At the PET-MAD-S 1.6+D3(BJ) (machine-learned potential) level, CaF6GaLi in #149 shows a volume of 11.9 Å³/atom.
At the vdW-DF3-opt2 level, Nb3Te2 in #139 shows a density of states within about 0.2 eV of the Fermi level of 0.501 states/eV per atom.
At the r2SCAN meta-GGA level, Br2Po2Th (001) in #12 (13.5 Å thick layer) (remark: doubtful) shows a density of states within about 0.2 eV of the Fermi level of 0.230 states/eV per atom.
According to HISS, GeNiPd in #129 has a density of states within about 0.4 eV of the Fermi level of 0.131 states/eV per atom.
At the rVV10 level, a neutral Co interstitial in Co3Te4 in #166 (28-atom host supercell) shows a largest shift of a host atom of 0.090 Å.
At the r2SCAN+D3(BJ) level, BrC3Cl5Y6 in #8 (remark: doubtful) shows a hole mass (harmonic mean over directions) of 1.255 m_e.
At the HSE06 hybrid DFT level, Te2Y (100) in #129 (15.3 Å thick layer) (remark: doubtful) shows a density of states within about 0.2 eV of the Fermi level of 0.235 states/eV per atom.
At the r2SCAN meta-GGA level, Al2As2InN (11-20) in #156 (9.6 Å thick layer) shows a surface energy of 0.71 J/m2.